Computed values

According to r2SCAN+rVV10, (cyclopentadienyl)tris(dimethylamido)hafnium adsorbed on a full inhibitor layer of butanethiol (bound by BuSH → C4H9S* + ½ H2; 6.1 per nm²), less one molecule per cell, on clean (110) surface of tungsten (simulation cell cross-section 1.48 nm²) (remark: the reference layer relaxed to a lower form) has a nearest-neighbor distance from the molecule's C to inhibitor H of 2.63 Å, a Δz of the precursor's Hf from the undisturbed layer's top heavy atom, positive above it of 3.3 Å and a net charge of the adsorbed molecule by Bader charge analysis of 0.01 e.
According to r2SCAN+rVV10, Mo(CO)6 adsorbed on a full inhibitor layer of butylphosphonic acid (bound by BuPO3H2 → PC4H10O3* + ½ H2; 5.6 per nm²), less one molecule per cell, on pristine TiN(100) (simulation cell cross-section 1.78 nm²) (remark: its electronic state is in doubt) has a nearest-neighbor distance from the molecule's C to inhibitor H of 2.66 Å, a Δz of the precursor's Mo from the undisturbed layer's top heavy atom, positive above it of 2.1 Å and a net charge of the adsorbed molecule by Bader charge analysis of -0.02 e.
At the r2SCAN+rVV10 level, pentakis(dimethylamido)tantalum adsorbed on a full inhibitor layer of aniline (bound by aniline → C6H6N* + ½ H2; 5.4 per nm²), less one molecule per cell, on bare Cu(111) (1.48 nm² cell) shows a nearest-neighbor distance from the molecule's C to inhibitor H of 2.61 Å, a Δz of the precursor's Ta from the undisturbed layer's top heavy atom, positive above it of 4.2 Å and a net charge of the adsorbed molecule by Bader charge analysis of 0.01 e.
At the r2SCAN+rVV10 level, tricarbonyl(trimethylenemethane)ruthenium adsorbed on a full inhibitor layer of 1-octanethiol (bound by OctSH → C8H17S* + ½ H2; 5.7 per nm²), less one molecule per cell, on bare Ru(0001) (1.57 nm² cell) (remark: the reference layer relaxed to a lower form) shows a nearest-neighbor distance from the molecule's C to inhibitor H of 2.72 Å, a Δz of the precursor's Ru from the undisturbed layer's top heavy atom, positive above it of 3.1 Å and a net charge of the adsorbed molecule by Bader charge analysis of -0.01 e.